{"compound": "bilayer of WSiGeN4 (N-Ge-N-W-N-Si-N from the bottom) on WSi2N4 in AbBcBbA CbBaBbC stacking", "system": "sites lettered from the bottom, anions in capitals, strained to a common lattice", "method": "optB86b-vdW", "remark": "not checked against measurements", "energy relative to AbBcBbA BaAcAaB stacking [meV per unit cell]": 35.71, "vertical separation between the closest atomic planes of neighboring layers [Å]": 3.043, "electrostatic potential offset between vacuum plateaus (top minus bottom) [mV]": 520.2, "interlayer shear phonon frequency with the layers treated as rigid [1/cm]": 8.6, "out-of-plane rigid-layer mode frequency [1/cm]": 24.9}